When Li3Y2ScTe6 (C2/m) is calculated with r2SCAN+rVV10 shifted to the HSE06 gap, the calculated blueshift of the absorption onset from the bandgap is 0.85 eV, the absorption threshold for vertical transitions at α = 10 μm⁻¹ is 2.47 eV, the absorption coefficient at 589 nm from direct transitions is 0.00 per μm and the limiting efficiency of a 0.5-micrometre-thick solar cell based on the direct absorption spectrum is 9.2 %.
We ran r2SCAN+rVV10 shifted to the HSE06 gap on BaSr3Sb2O (I4mm) and found that its calculated blueshift of the absorption onset from the bandgap is 0.02 eV, its absorption threshold for vertical transitions at α = 10 μm⁻¹ is 2.50 eV, its absorption coefficient at 589 nm from direct transitions is 4.9 per μm and its limiting efficiency of a 0.5-micrometre-thick solar cell based on the direct absorption spectrum is 32.3 %.